Q: What does r²SCAN ΔSCF on r²SCAN+rVV10 geometries give for a Cl atom (bonded to Ta, and to Hf of the surface; Cl-Ta 2.41 Å, Cl-surface Hf 2.79 Å) of intact adsorbed TaCl5 on pristine monoclinic HfO2(001) (surface coverage 0.95 nm⁻²) (remark: its lab check passed, but had no case like this; the surface is metastable, as it has a lower form; at best metastable, as a reacted form is lower)?
A: The core-level Cl 2p3/2 binding energy (from the vacuum level of the adsorbate-free surface, calibrated to one measured line) is 205.24 eV.